PET-OMAD-S (machine-learned potential) predicts that Y3Sc2InN6 (Cmmm) has a formation energy per atom of -1.54 eV atom⁻¹.

PET-OMat-S (machine-learned potential) gives LaAu2Cd2 (I4/mmm) a formation energy per atom of -0.57 eV atom⁻¹.

DFT (LDA) predicts that Ag2In2Zr2Te5Se (#6) (remark: doubtful: it includes the strain energy of another functional's geometry) has a formation energy per atom of -0.50 eV atom⁻¹.

r2SCAN+D3(BJ)-ATM predicts that LaGaOSeS (#11) has a formation energy per atom of -2.14 eV atom⁻¹.

BEEF-vdW gives GePb3C3Sn (#38) a formation energy per atom of 1.19 eV atom⁻¹.

r2SCAN+D3(BJ) predicts that HfMo3S6Te2 (#156) has a formation energy per atom of -0.95 eV atom⁻¹.

DFT-r2SCAN predicts that Zr2CB (#51) has a formation energy per atom of -0.67 eV atom⁻¹.

r2SCAN+rVV10 gives MgCdSi2SbAs3 (#1) (remark: doubtful: it includes the strain energy of another functional's geometry) a formation energy per atom of -0.21 eV atom⁻¹.

DFT (LDA) gives Y2Se2Te (Immm) a formation energy per atom of -1.75 eV atom⁻¹.

RPA@r2SCAN gives AgSnSb (#156) (remark: doubtful: it includes the strain energy of another functional's geometry) a formation energy per atom of 0.15 eV atom⁻¹.

MACE-MPA-0 (machine-learned potential) gives Ti6Nb3Ni2Pd (#65) a formation energy per atom of -0.23 eV atom⁻¹.

DFT-HSE06 gives HfMo4Se9Te (#156) (remark: doubtful: it includes the strain energy of another functional's geometry) a formation energy per atom of -0.51 eV atom⁻¹.